Relaxed structures from a DFT study of the step O-H* + Ir(EtCp)(cod) → O-Ir(cod)* + EtCpH (cod = 1,5-cyclooctadiene) on α-cristobalite SiO2(101) with 4.9 single silanols per nm²

They can include metastable forms, forms that only their symmetry keeps from distorting, and reference structures, such as a clean host or a free molecule. Many lattices were held, and may come from another functional. Learned potentials proposed many of the starting structures, and made any amorphous part.

A slab (8 C, 27 H, 1 Ir, 64 O and 32 Si atoms), relaxed in r2SCAN+rVV10 with the first 40 atoms held:
132
Lattice="12.8567 0 0 -2.0524 12.6918 0 0 0 23" pbc="T T F"
H 7.08 2.814 4.75
H 3.353 5.987 4.75
H -0.375 9.16 4.75
H 8.755 12.333 4.75
H 1.73 0.184 5.224
H 10.859 3.357 5.224
H 7.132 6.53 5.224
H 3.405 9.703 5.224
O 5.86 1.102 6.082
Si 6.589 2.542 6.105
O 2.133 4.275 6.082
Si 2.862 5.715 6.105
O 11.262 7.448 6.082
Si -0.866 8.888 6.105
O 7.535 10.621 6.082
Si 8.264 12.061 6.105
O 9.266 0.518 6.524
O 5.539 3.691 6.524
O 1.812 6.864 6.524
O 10.942 10.037 6.524
Si 2.254 0.294 6.593
O 0 2.816 6.648
Si 11.383 3.467 6.593
O 9.129 5.989 6.648
Si 7.656 6.64 6.593
O 5.402 9.162 6.648
Si 3.929 9.813 6.593
O 1.675 12.335 6.648
O 2.383 1.84 7.04
O 11.512 5.013 7.04
O 7.785 8.186 7.04
O 4.058 11.358 7.04
Si 5.232 0.017 7.095
Si 1.505 3.19 7.095
Si 10.634 6.363 7.095
Si 6.907 9.536 7.095
O 7.806 2.577 7.164
O 4.078 5.75 7.164
O 0.351 8.923 7.164
O 9.48 12.096 7.164
Si 9.106 1.72 7.601
O 10.408 2.676 7.617
Si 5.377 4.889 7.604
O 6.679 5.848 7.617
Si 1.652 8.067 7.61
O 2.958 9.018 7.614
Si 10.78 11.238 7.603
O -0.777 12.197 7.615
O 5.279 0.691 8.552
O 1.523 3.825 8.58
O 10.649 7.002 8.576
O 6.899 10.173 8.582
O 8.924 1.144 9.104
O 5.18 4.29 9.093
O 1.47 7.519 9.122
O 10.576 10.662 9.099
O 1.721 11.689 9.853
Si 4.536 0.417 9.953
O 0.011 2.214 10.004
Si 0.845 3.605 10.023
O 9.147 5.377 9.993
Si 9.961 6.779 10.012
O 5.462 8.526 10.044
Si 6.242 9.943 10.035
O 3.516 1.631 10.254
O -0.135 4.848 10.349
O 8.96 8.007 10.336
O 5.222 11.154 10.386
Si 9.385 1.384 10.639
Si 5.624 4.499 10.637
Si 11.073 10.89 10.627
Si 1.914 7.775 10.665
O 10.841 0.769 10.942
O 7.106 3.917 10.908
O -0.313 10.293 10.863
O 9.495 2.954 10.995
O 5.721 6.069 10.989
O 3.372 7.141 10.955
O 2.04 9.337 11.032
O -1.687 12.465 10.978
O 5.695 0.467 11.093
Si 12.397 1.147 11.139
Si 8.648 4.323 11.128
Si 1.232 10.748 11.111
O 1.992 3.581 11.167
O 11.11 6.786 11.152
Si 4.933 7.466 11.164
O 7.417 9.995 11.151
Si 4.969 12.341 11.449
Si 3.311 2.685 11.47
Si -0.397 5.961 11.499
Si 8.742 9.126 11.49
O 8.308 0.611 11.582
O 4.579 3.692 11.576
O 0.84 6.996 11.603
O 10.017 10.114 11.589
O 1.53 11.59 12.43
O -0.195 1.801 12.61
O 8.886 4.995 12.596
O 5.22 8.077 12.644
H 3.262 0.909 12.819
O 3.007 1.852 12.835
H 0.726 1.756 12.91
H 9.8 4.964 12.916
O -0.731 5.226 12.917
H 6.151 8.098 12.909
O 8.387 8.397 12.907
O 4.634 11.689 12.945
H -0.331 4.364 13.074
H 8.78 7.533 13.072
H 5.367 11.24 13.384
H 0.621 9.505 13.922
Ir 2.757 11.047 13.991
H 3.538 7.858 14.71
H 4.958 9.711 14.692
C 1.266 9.826 14.743
H 0.333 11.756 14.672
C 3.986 9.862 15.172
C 1.091 11.17 15.195
H 1.299 7.769 15.352
C 3.306 8.557 15.519
C 1.781 8.708 15.636
C 3.767 11.105 15.831
H 4.575 11.838 15.79
H 3.729 8.126 16.437
H 3.425 0.073 16.55
C 1.425 11.672 16.579
H 1.485 8.905 16.672
C 2.833 11.245 17.023
H 0.666 11.345 17.304
H 2.797 10.298 17.57
H 3.237 11.983 17.721

A slab (8 C, 27 H, 1 Ir, 64 O and 32 Si atoms), relaxed in rev-vdW-DF2 with the first 40 atoms held:
132
Lattice="12.8567 0 0 -2.0524 12.6918 0 0 0 23" pbc="T T F"
H 7.08 2.814 4.75
H 3.353 5.987 4.75
H -0.375 9.16 4.75
H 8.755 12.333 4.75
H 1.73 0.184 5.224
H 10.859 3.357 5.224
H 7.132 6.53 5.224
H 3.405 9.703 5.224
O 5.86 1.102 6.082
Si 6.589 2.542 6.105
O 2.133 4.275 6.082
Si 2.862 5.715 6.105
O 11.262 7.448 6.082
Si -0.866 8.888 6.105
O 7.535 10.621 6.082
Si 8.264 12.061 6.105
O 9.266 0.518 6.524
O 5.539 3.691 6.524
O 1.812 6.864 6.524
O 10.942 10.037 6.524
Si 2.254 0.294 6.593
O 0 2.816 6.648
Si 11.383 3.467 6.593
O 9.129 5.989 6.648
Si 7.656 6.64 6.593
O 5.402 9.162 6.648
Si 3.929 9.813 6.593
O 1.675 12.335 6.648
O 2.383 1.84 7.04
O 11.512 5.013 7.04
O 7.785 8.186 7.04
O 4.058 11.358 7.04
Si 5.232 0.017 7.095
Si 1.505 3.19 7.095
Si 10.634 6.363 7.095
Si 6.907 9.536 7.095
O 7.806 2.577 7.164
O 4.078 5.75 7.164
O 0.351 8.923 7.164
O 9.48 12.096 7.164
Si 9.107 1.716 7.623
O 10.417 2.677 7.649
Si 5.378 4.884 7.626
O 6.688 5.848 7.649
Si 1.653 8.062 7.633
O 2.968 9.019 7.646
Si 10.781 11.233 7.626
O -0.768 12.197 7.647
O 5.285 0.697 8.566
O 1.526 3.838 8.59
O 10.655 7.014 8.587
O 6.9 10.184 8.594
O 8.913 1.131 9.135
O 5.168 4.271 9.122
O 10.559 10.647 9.129
O 1.457 7.505 9.153
O 1.723 11.67 9.875
Si 4.53 0.418 9.972
O 0.02 2.192 10.021
Si 0.839 3.607 10.041
O 9.151 5.359 10.007
Si 9.954 6.782 10.028
O 5.463 8.508 10.061
Si 6.232 9.945 10.054
O 3.489 1.633 10.264
O 8.926 8.006 10.344
O -0.17 4.846 10.362
O 5.187 11.153 10.403
Si 9.4 1.364 10.677
Si 5.637 4.471 10.675
Si 1.925 7.75 10.706
Si 11.081 10.862 10.665
O 7.123 3.856 10.932
O -0.302 10.229 10.884
O 10.857 0.713 10.968
O 9.547 2.94 11.048
O 5.773 6.049 11.033
O 3.384 7.083 10.983
O -1.639 12.443 11.032
O 5.682 0.491 11.137
O 2.085 9.32 11.086
Si 12.416 1.126 11.179
O 1.986 3.611 11.203
Si 8.665 4.305 11.165
O 11.1 6.815 11.19
Si 4.95 7.443 11.202
O 7.405 10.02 11.19
Si 1.241 10.727 11.15
Si 3.295 2.678 11.508
Si -0.415 5.953 11.538
Si 8.723 9.116 11.526
Si 4.956 12.338 11.492
O 8.315 0.599 11.64
O 4.587 3.672 11.636
O 10.02 10.093 11.649
O 0.845 6.977 11.665
O 1.511 11.593 12.476
O 8.89 5.002 12.64
O -0.186 1.8 12.658
O 5.23 8.065 12.692
H 3.22 0.869 12.843
O 2.956 1.823 12.868
O 8.34 8.362 12.942
H 0.748 1.752 12.959
H 9.813 4.963 12.968
O -0.779 5.199 12.956
H 6.175 8.088 12.955
O 4.615 11.674 12.999
H -0.392 4.315 13.099
H 8.718 7.474 13.085
H 5.36 11.216 13.434
H 0.589 9.476 13.962
Ir 2.733 11.037 14.048
H 0.284 11.732 14.722
H 3.531 7.83 14.76
H 4.948 9.702 14.769
C 1.237 9.799 14.791
C 3.961 9.846 15.242
C 1.052 11.147 15.249
H 1.275 7.726 15.379
C 3.284 8.53 15.575
C 1.752 8.672 15.68
C 3.729 11.089 15.909
H 4.541 11.831 15.881
H 3.705 8.094 16.502
H 3.375 0.061 16.611
C 1.374 11.65 16.64
H 1.443 8.856 16.723
C 2.782 11.22 17.097
H 0.602 11.322 17.363
H 2.739 10.263 17.644
H 3.182 11.96 17.808

A slab (8 C, 27 H, 1 Ir, 64 O and 32 Si atoms), relaxed in PBEsol with the first 40 atoms held:
132
Lattice="12.8567 0 0 -2.0524 12.6918 0 0 0 23" pbc="T T F"
H 7.08 2.814 4.75
H 3.353 5.987 4.75
H -0.375 9.16 4.75
H 8.755 12.333 4.75
H 1.73 0.184 5.224
H 10.859 3.357 5.224
H 7.132 6.53 5.224
H 3.405 9.703 5.224
O 5.86 1.102 6.082
Si 6.589 2.542 6.105
O 2.133 4.275 6.082
Si 2.862 5.715 6.105
O 11.262 7.448 6.082
Si -0.866 8.888 6.105
O 7.535 10.621 6.082
Si 8.264 12.061 6.105
O 9.266 0.518 6.524
O 5.539 3.691 6.524
O 1.812 6.864 6.524
O 10.942 10.037 6.524
Si 2.254 0.294 6.593
O 0 2.816 6.648
Si 11.383 3.467 6.593
O 9.129 5.989 6.648
Si 7.656 6.64 6.593
O 5.402 9.162 6.648
Si 3.929 9.813 6.593
O 1.675 12.335 6.648
O 2.383 1.84 7.04
O 11.512 5.013 7.04
O 7.785 8.186 7.04
O 4.058 11.358 7.04
Si 5.232 0.017 7.095
Si 1.505 3.19 7.095
Si 10.634 6.363 7.095
Si 6.907 9.536 7.095
O 7.806 2.577 7.164
O 4.078 5.75 7.164
O 0.351 8.923 7.164
O 9.48 12.096 7.164
Si 9.107 1.716 7.625
O 10.415 2.675 7.637
Si 5.38 4.891 7.627
O 6.689 5.847 7.636
Si 1.653 8.067 7.629
O 2.967 9.017 7.634
Si 10.782 11.235 7.622
O -0.769 12.196 7.635
O 5.275 0.663 8.576
O 1.518 3.82 8.591
O 10.647 6.996 8.588
O 6.94 10.18 8.581
O 8.913 1.161 9.147
O 10.569 10.67 9.131
O 5.18 4.359 9.155
O 1.456 7.557 9.163
O 1.68 11.689 9.935
Si 4.529 0.41 9.99
O -0.019 2.194 10.015
Si 0.819 3.592 10.033
O 9.15 5.334 10.012
Si 9.945 6.758 10.024
O 5.45 8.493 9.981
Si 6.234 9.921 10.007
O 3.528 1.658 10.261
O -0.172 4.843 10.34
O 8.916 7.978 10.329
O 5.186 11.128 10.303
Si 9.331 1.365 10.713
Si 5.588 4.552 10.725
Si 1.873 7.8 10.727
Si 11.028 10.887 10.684
O 10.805 0.778 11.033
O 7.072 3.974 11.025
O 3.347 7.185 11.023
O -0.355 10.293 10.958
O 5.688 0.451 11.143
O 9.419 2.93 11.127
O -1.733 12.461 11.066
Si 12.368 1.166 11.201
O 1.961 3.591 11.192
Si 8.633 4.346 11.211
O 5.682 6.116 11.159
O 11.091 6.802 11.178
Si 4.909 7.54 11.198
O 1.998 9.355 11.158
O 7.374 9.979 11.166
Si 1.185 10.777 11.223
Si 3.281 2.684 11.502
Si -0.431 5.936 11.52
Si 8.692 9.082 11.507
Si 4.934 12.24 11.457
O 8.27 0.526 11.635
O 4.538 3.715 11.646
O 9.966 10.081 11.631
O 0.816 6.969 11.654
O 1.457 11.641 12.547
O 8.93 5.089 12.647
O 5.224 8.342 12.609
O -0.176 1.872 12.651
H 3.19 0.852 12.804
O 2.934 1.815 12.844
H 4.881 10.434 12.834
O 4.571 11.376 12.846
H 0.775 1.823 12.906
H 9.876 5.066 12.916
O -0.809 5.16 12.919
H 6.17 8.283 12.884
O 8.292 8.314 12.904
H -0.471 4.247 13.015
H 8.604 7.389 12.993
Ir 2.743 11.307 14.119
H 0.442 10.107 14.57
H 0.49 12.496 14.761
H 4.828 9.886 14.97
C 1.202 10.523 15.25
C 1.234 11.95 15.362
C 3.922 10.272 15.469
H 4.814 12.237 15.523
H 3.192 8.284 15.571
C 3.922 11.658 15.81
H 3.893 1.085 16.243
C 3.133 9.201 16.185
H 1.029 8.693 16.374
C 1.661 9.597 16.364
C 3.814 0.026 16.547
C 3.14 12.208 16.991
H 3.599 8.949 17.16
H 1.503 10.092 17.339
H 3.087 0 17.384
H 5.759 0.336 17.464
H 3.038 11.425 17.763
